[harmonic transition-state theory on optB88-vdW//rev-vdW-DF2] reaction Ru(C6H6)(chd)* → Ru(chd)* + C6H6* on Ru(10-15) precovered with 5.9 O per nm², 1.69 nm² cell, chd: 1,3-cyclohexadiene (remark: the same calculation in rev-vdW-DF2 missed its lab check on clean surfaces' barriers; the layer rearranges into a higher form than its reference, and a lower one may exist; an adsorbate's ring lies on the surface, and has nearly left its metal; the search may have missed a lower arrangement of the layer; may be too fast, as any rise to the separated fragments isn't counted): log10 of the forward rate constant in s⁻¹ (200 °C) = 10.6, log10 of the forward rate constant in s⁻¹ (300 °C) = 11.1, log10 of the forward rate constant in s⁻¹ (400 °C) = 11.4
[harmonic transition-state theory on RPBE//rev-vdW-DF2] surface reaction Ir(acac)(CO)2* → Ir(CH3C(O)CC(CH3)O)(CO)2* + H* on the Ir(111) surface carrying 15.5 preadsorbed Zn per square nanometre, 1.61 nm² cell, acac: acetylacetonate (remark: may be too fast, as any rise to the separated fragments isn't counted; the reactant is unbound in this method, so this means little): log10 of the forward rate constant in s⁻¹ (200 °C) = -25.6, log10 of the forward rate constant in s⁻¹ (300 °C) = -19.0, log10 of the forward rate constant in s⁻¹ (400 °C) = -14.4
[harmonic transition-state theory on r2SCAN+rVV10//rev-vdW-DF2] reaction cyclo[C(CH3)(CHC(CH3)(O))OSi]* → SiOC(CH3)(CHC(CH3)(O))* on Rh(100) (remark: the same calculation in rev-vdW-DF2 missed its lab check on barriers; further bonds break past the saddle): log10 of the forward rate constant in s⁻¹ (200 °C) = -1.7, log10 of the forward rate constant in s⁻¹ (300 °C) = 0.9, log10 of the forward rate constant in s⁻¹ (400 °C) = 2.7, log10 of the backward rate constant in s⁻¹ (300 °C) = 5.9
[harmonic transition-state theory on RPBE//rev-vdW-DF2] Mo(CO)6 + O → Mo(CO)5 + CO2 reaction with all species adsorbed on Mo(111) (remark: a lower minimum lies just before the saddle): log10 of the forward rate constant in s⁻¹ (200 °C, per site at unit coverages) = 0.3